Calculations on wolframite-type MnMoO4 (P2/c) with r2SCAN+rVV10, with HSE06's ε∞ yield a total (electronic + ionic) dielectric constant of 18. In the lab, MnMoO4 (C2/m) shows a static permittivity of 8.5 (ceramic, microwave frequency).